First-principles data

When gaseous PdCp⁺ (triplet, cation of: (cyclopentadienyl)palladium) is calculated with ωB97X-D3(BJ), the shortest center-to-ligand Pd-C distance is 2.290 Å and the maximum Pd–C distance (central atom to ligand) is 2.296 Å.
When gaseous PdCpF⁺ (doublet, cation of: (cyclopentadienyl)fluoropalladium) is calculated with ωB97X-D3(BJ), the shortest center-to-ligand Pd-C distance is 2.134 Å, the maximum Pd–C distance (central atom to ligand) is 2.266 Å, the distance between the palladium and fluorine atoms is 1.871 Å and the cyclopentadienyl–palladium–fluorine angle is 141 °.
We ran PBE0-D3(BJ) on gaseous Pd(C5Me5)2 (remark: a ground state's spin is unsure) and found that its min. d(Pd-C) (central atom–ligand) is 2.151 Å, its r_max(Pd–C), central atom to ligand is 2.665 Å, its q(Pd) of the central atom, IAO is 0.62 e and its atoms-in-molecules (AIM) charge of the central Pd atom is 0.34 e.